Computed values

According to r2SCAN meta-GGA, TaVO$_5$ in No. 62 has a bulk modulus of 124 GPa.
According to r2SCAN meta-GGA, NaNi$_2$O$_4$ in No. 7 has a bulk modulus of 93 GPa.